{"formula": "FePd3Ni2", "sg": "P2/m", "xc": "SevenNet-l3i5 (machine-learned potential)", "polycrystalline shear modulus in the Voigt-Reuss-Hill approximation [GPa]": 60.29, "E_VRH [GPa]": 161.7, "Poisson's ratio νH in the Hill approximation": 0.341, "aggregate compressional wave velocity VP [km/s]": 4.953, "polycrystalline shear wave velocity [km/s]": 2.433, "ΘD (elastic) [K]": 342.6}
{"formula": "Mg2Zn4S3Se3", "sg": "Cm", "case": "neutral Zn vacancy (site 4 of 4), 24-atom cell, from the pure elements", "xc": "MACE-MPA-0 (machine-learned potential)", "ΔEf [eV]": 3.3}
{"formula": "In₂PdIrMg₄", "sg": "P6̄m2, #187", "case": "(112̄0) surface, 9.2 Å film", "xc": "DFT-PBEsol", "γ_surf [J/m²]": 1.1}
{"formula": "RbPdF6", "sg": "R-3m", "xc": "hybrid DFT (HSE06)", "remark": "doubtful: it includes the strain energy of another functional's geometry", "enthalpy of formation [eV/atom]": -1.5}
{"formula": "Ga₂CoMg", "sg": "P2₁/c, #14", "case": "(010) surface, 7.1 Å film", "xc": "DFT-PBEsol", "γ_surf [J/m²]": 1.6}
{"formula": "ZnPtSr", "sg": "P6̄m2, #187", "xc": "DFT-PBEsol", "enthalpy of formation [eV/atom]": -0.6}
{"formula": "θ-CuAl₂", "sg": "I4/mcm, #140", "case": "Cd atom occupying a Cu lattice site, 6.25% Cd", "xc": "hybrid DFT (HSE06)", "DOS within ~0.4 eV of EF [states/eV per atom]": 0.287}
{"formula": "Zr₂Al₄C₅", "sg": "C2/m, #12", "case": "Br atom occupying a C lattice site (next to 6 Zr), 1 in 15", "xc": "TASK", "DOS within ~0.4 eV of EF [states/eV per atom]": 0.144}
{"formula": "PdPt₆La₂B", "sg": "R3̄m, #166", "case": "Ni atom occupying a Pt lattice site, 1 in 24", "xc": "r²SCAN+SOC", "DOS within ~0.4 eV of EF [states/eV per atom]": 0.493}
{"formula": "ordered Rb₀.₅K₀.₅FeSe₂", "sg": "C2, #5", "xc": "hybrid DFT (HSE06)", "lattice parameter a [angstrom]": 7.577, "cell length b [angstrom]": 12.11, "c-axis length [angstrom]": 5.810}
{"formula": "MnLaGe", "sg": "P4/nmm, #129", "case": "neutral Mn on the La site, 24-atom cell", "xc": "DFT (LDA)", "DOS within ~0.4 eV of EF [states/eV per atom]": 1.012, "spin polarisation of the electronic states near the Fermi level [%]": -28.51, "total spin magnetic moment of the cell [Bohr magnetons]": 19.76, "maximum site-projected spin moment [Bohr magnetons]": 3.718}
{"formula": "AlTa₂Zr₂C₃", "sg": "P3m1, #156", "case": "B atom occupying a C lattice site (site 4 of 6), 1 in 24", "xc": "optPBE-vdW", "substitution energy E_sub [eV]": 0.6}